SnZr3O8 (P1, no. 1) by r2SCAN -> bulk modulus B_0 201 GPa
σ-nickel(II) pyrophosphate by r2SCAN+U -> heat of formation -2.10 eV/atom